Simulation summary

formula  space group  case  theory  remark  result
boron phosphide (BP)  #194  neutral boron monovacancy, 48-site supercell  LAK  -  computed HOMO-LUMO gap 0.000 eV
SiSn  #40  -  r²SCAN  -  near-Fermi-level density of states (DOS, window half-width ≈ 0.4 eV) 0.356 states/eV per atom
stishovite (SiO2)  P42/mnm  Al substituting for Si, 1 in 16  PBE  -  a 4.243 Å; c 2.704 Å; mean distance between the dopant and its 6 nearest neighbours 1.872 Å; change in average atomic volume 0.854 %
SiGe  #24  antimony-on-silicon substitution (site 2 of 2), site fraction 1/16  WC  doubtful: it includes the strain energy of another functional's geometry  substitution energy E_sub 0.96 eV
Cs2CuNbSe4  #70  zinc-on-copper substitution, with 16.7% zinc  HSEsol  -  computed largest energy gap near the Fermi level 1.684 eV; computed HOMO-LUMO gap 0.675 eV; net spin magnetization integrated over the cell 1 Bohr magnetons; maximum atom-resolved spin moment 0.307 Bohr magnetons
SnGe3  P3m1  neutral Ge vacancy (next to 1 Ge and 3 Sn), 36-atom cell, Ge-rich  LDA  -  formation energy 1.04 eV
TlAuP2(11-20) surface  #160  6.1-Å-thick slab  r²SCAN  -  computed band gap Eg 0.00 eV
NbW2CrP2(110) surface  #99  6.8-Å-thick slab  PBE  doubtful  near-Fermi-level density of states (DOS, window half-width ≈ 0.2 eV) 0.619 states/eV per atom
KRbSr2Cl6  Cmmm  -  r²SCAN  -  CBM effective mass 0.46 m₀
C49 TiSi2  Cmcm  (001) surface, 7.1 Å film  PBE  doubtful: it includes the strain energy of another functional's geometry  surface energy γ 1.60 J/m²
Si2CGe  #160  neutral germanium monovacancy, 28-atom supercell, referenced to the pure elements  PBE  doubtful: it includes the strain energy of another functional's geometry  formation energy -2.84 eV
Pt2Al3  #164  silicon-on-aluminum substitution (6-fold site), site fraction 1/18  PBE  -  near-Fermi-level density of states (DOS, window half-width ≈ 0.4 eV) 0.191 states/eV per atom
TiRuSi(001) surface  #62  10.9-Å-thick slab  PBE  -  average nearest-neighbour interatomic distance 2.454 Å; film thickness measured between the outermost atomic centers 9.419 Å; shortest interatomic contact 2.331 Å
HfW  #65  -  LDA  -  near-Fermi-level density of states (DOS, window half-width ≈ 0.2 eV) 1.192 states/eV per atom; ⟨vF⟩ 5.024 10⁵ m/s
In2GaAlN4  #156  neutral antisite aluminum on the gallium sublattice (site 1 of 2), 48-atom supercell, referenced to the pure elements  PBEsol  -  formation energy -1.64 eV
MgZn2Se3  #44  -  PBEsol  -  computed Eg^dir 1.617 eV